Calculated properties

At the MS-B86bl level, TiV3 [P4/nmm] shows a density of states within about 0.2 eV of the Fermi level of 1.717 states/eV per atom. According to r2SCAN+SOC, the (110) surface of chalcopyrite zinc tin nitride (6.7 Å film) has an ionization potential of 5.6 eV. At the HLE17 level, TaTeSe₃ [Ama2, #40] shows a density of states within about 0.4 eV of the Fermi level of 0.329 states/eV per atom. At the PBEsol level, neutral antisite aluminum on the vanadium sublattice (Al_{V}) in VRh₆Al intermetallic [P4/mmm, #123] (32-atom cell, from the pure elements) shows a defect formation energy of 0.0 eV.